## coincidence interface of Ru(0001) with Ta-terminated WC-type TaN(0001), 16:13 lattice match, 13.9° rotation, strains of 2.2% and 2.2% in TaN
DFT (r2SCAN) results
remark: not checked against measurements; an idealized interface
work of separation for cleavage within the Ru, with its interfacial layer left attached: 4.87 J m⁻²

## the coincidence interface of Ru(0001) with TiN(001), matched at 16:11 surface cells, rotated by 4.3°, TiN strained by 3.1% and -0.2%
r²SCAN+rVV10 results
remark: not checked against measurements; an idealized interface
work of separation for cleavage within the Ru, with its interfacial layer left attached: 5.78 J m⁻²